Computed values

Cu2RuO5 (space group I4mm, No. 107), biaxially strained by -2.4% in the (001) plane, cell otherwise fixed | PBEsol+DMFT | max. long-lived d moment (PM state) 0.818 μ_B | largest instantaneous d-shell magnetic moment 1.507 μ_B
AlAgPtRh (space group F-43m, No. 216), under 10 GPa | PBEsol+DMFT | max. long-lived d moment (PM state) 0.097 μ_B | largest instantaneous d-shell magnetic moment 1.161 μ_B | quasiparticle mass enhancement factor m*/mb 1.101
VRe (space group P21/m), +4.5% shear strain between [010] and [100] | PBEsol+DMFT | max. long-lived d moment (PM state) 0.099 μ_B | largest instantaneous d-shell magnetic moment 1.802 μ_B | quasiparticle mass enhancement factor m*/mb 1.139
VSr2O4 (space group I4/mmm, No. 139), keeping the Sr2SiO4 lattice | PBEsol+DMFT | max. long-lived d moment (PM state) 0.613 μ_B | largest instantaneous d-shell magnetic moment 1.568 μ_B | quasiparticle mass enhancement factor m*/mb 1.982
V2TaHfC4 (space group C2/m, No. 12), +1.5% [100] uniaxial strain | PBEsol+DMFT | max. long-lived d moment (PM state) 0.189 μ_B | largest instantaneous d-shell magnetic moment 1.747 μ_B | quasiparticle mass enhancement factor m*/mb 1.185
Ga2Co21B6 (space group Fm-3m, No. 225), under 4 GPa | PBEsol+DMFT | max. long-lived d moment (PM state) 0.575 μ_B | largest instantaneous d-shell magnetic moment 1.597 μ_B | quasiparticle mass enhancement factor m*/mb 1.739
TiN (space group P-6m2, No. 187) | PBEsol+DMFT | max. long-lived d moment (PM state) 0.222 μ_B | largest instantaneous d-shell magnetic moment 1.431 μ_B | quasiparticle mass enhancement factor m*/mb 1.296
Pt2NiAgCo8 (space group P2/m) | PBEsol+DMFT | max. long-lived d moment (PM state) 1.178 μ_B | largest instantaneous d-shell magnetic moment 1.735 μ_B | quasiparticle mass enhancement factor m*/mb 2.799
RhOsLa2Si4 (space group Amm2, No. 38), -2% [100] uniaxial strain | PBEsol+DMFT | max. long-lived d moment (PM state) 0.028 μ_B | largest instantaneous d-shell magnetic moment 1.170 μ_B | quasiparticle mass enhancement factor m*/mb 1.009
Fe3In2 (space group R-3m) | PBEsol+DMFT | max. long-lived d moment (PM state) 1.602 μ_B | largest instantaneous d-shell magnetic moment 2.248 μ_B | quasiparticle mass enhancement factor m*/mb 3.881
Ni, under biaxial strain of +1% in the (110) plane | PBEsol+DMFT | max. long-lived d moment (PM state) 0.316 μ_B | largest instantaneous d-shell magnetic moment 1.040 μ_B | quasiparticle mass enhancement factor m*/mb 2.252
WRuO5 (space group Amm2, No. 38), under biaxial strain of +0.75% in the (100) plane | PBEsol+DMFT | max. long-lived d moment (PM state) 0.197 μ_B | largest instantaneous d-shell magnetic moment 1.548 μ_B | quasiparticle mass enhancement factor m*/mb 1.188
NiIrFeNb (space group Pmmm, No. 47), under biaxial strain of -1.5% in the (001) plane | PBEsol+DMFT | max. long-lived d moment (PM state) 0.869 μ_B | largest instantaneous d-shell magnetic moment 1.938 μ_B | quasiparticle mass enhancement factor m*/mb 1.942
CoRuSrO6 (space group P312, No. 149) | PBEsol+DMFT | max. long-lived d moment (PM state) 0.821 μ_B | largest instantaneous d-shell magnetic moment 1.821 μ_B
RhSbS (space group Pmn2_1, No. 31) | PBEsol+DMFT | max. long-lived d moment (PM state) 0.000 μ_B | largest instantaneous d-shell magnetic moment 1.160 μ_B
SnMnAgTlCl6 (space group R3, No. 146) | PBEsol+DMFT | max. long-lived d moment (PM state) 4.856 μ_B | largest instantaneous d-shell magnetic moment 4.871 μ_B
FeCaSi2 (space group Cmcm, No. 63), under 10 GPa | PBEsol+DMFT | max. long-lived d moment (PM state) 0.382 μ_B | largest instantaneous d-shell magnetic moment 1.656 μ_B | quasiparticle mass enhancement factor m*/mb 1.365
Al7CoNb2Ti2 (space group Imm2, No. 44) | PBEsol+DMFT | max. long-lived d moment (PM state) 0.511 μ_B | largest instantaneous d-shell magnetic moment 1.719 μ_B | quasiparticle mass enhancement factor m*/mb 1.358
Ga4Ti (space group Im-3m, No. 229) | PBEsol+DMFT | max. long-lived d moment (PM state) 0.346 μ_B | largest instantaneous d-shell magnetic moment 1.605 μ_B | quasiparticle mass enhancement factor m*/mb 1.159
B2 PdMn, under biaxial strain of -2% in the (111) plane | PBEsol+DMFT (remark: not the ground state) | max. long-lived d moment (PM state) 3.898 μ_B | largest instantaneous d-shell magnetic moment 3.984 μ_B
SrOsFeO6 (space group P-31m) | PBEsol+DMFT (remark: not the ground state) | max. long-lived d moment (PM state) 2.946 μ_B | largest instantaneous d-shell magnetic moment 3.197 μ_B
Ag5Nb (space group P4/mmm, No. 123) | PBEsol+DMFT | max. long-lived d moment (PM state) 0.197 μ_B | largest instantaneous d-shell magnetic moment 1.801 μ_B | quasiparticle mass enhancement factor m*/mb 1.093
MgNi5As (space group P4/mmm, No. 123) | PBEsol+DMFT | max. long-lived d moment (PM state) 0.175 μ_B | largest instantaneous d-shell magnetic moment 0.967 μ_B | quasiparticle mass enhancement factor m*/mb 1.581
Al2Ru (space group Fddd, No. 70) | PBEsol+DMFT | max. long-lived d moment (PM state) 0.000 μ_B | largest instantaneous d-shell magnetic moment 1.404 μ_B
MnFe5GeGa (space group Amm2, No. 38), +1.5% [010] uniaxial strain | PBEsol+DMFT | max. long-lived d moment (PM state) 2.259 μ_B | largest instantaneous d-shell magnetic moment 2.813 μ_B
ScNi2Ga7 (space group I4/mmm), on the lattice of ScPt2Ga7 | PBEsol+DMFT | max. long-lived d moment (PM state) 0.009 μ_B | largest instantaneous d-shell magnetic moment 0.991 μ_B | quasiparticle mass enhancement factor m*/mb 1.069
Al4RhIr3 (space group P2/m, No. 10) | PBEsol+DMFT | max. long-lived d moment (PM state) 0.108 μ_B | largest instantaneous d-shell magnetic moment 1.152 μ_B | quasiparticle mass enhancement factor m*/mb 1.059
CrMo2ZrN4 (space group P3m1, No. 156) | PBEsol+DMFT | max. long-lived d moment (PM state) 2.439 μ_B | largest instantaneous d-shell magnetic moment 2.788 μ_B
CuPt2Co (space group P4/mmm, No. 123) | PBEsol+DMFT | max. long-lived d moment (PM state) 1.367 μ_B | largest instantaneous d-shell magnetic moment 1.812 μ_B | quasiparticle mass enhancement factor m*/mb 2.531
CrNb2TiN4 (space group R3m, No. 160) | PBEsol+DMFT | max. long-lived d moment (PM state) 2.035 μ_B | largest instantaneous d-shell magnetic moment 2.521 μ_B
AlCr4Mo (space group F-43m, No. 216) | PBEsol+DMFT | max. long-lived d moment (PM state) 0.115 μ_B | largest instantaneous d-shell magnetic moment 1.937 μ_B | quasiparticle mass enhancement factor m*/mb 1.225
NiMn3Y2Si4 (space group P-4m2, No. 115) | PBEsol+DMFT | max. long-lived d moment (PM state) 2.160 μ_B | largest instantaneous d-shell magnetic moment 2.708 μ_B